Simulation summary

We ran PBEsol on rescaled r²SCAN geometries on S trapped at a vacancy of Ir in iridium monosilicide (space group #62) (S coordinated by 4 Si and 1 Ir) (remark: not checked against measurements) and found that its binding energy of interstitial S to the vacancy (positive if they attract, without zero-point energy) is 2.46 eV and its binding energy of interstitial S to the vacancy (positive if they attract, with zero-point energy from r2SCAN) is 2.48 eV.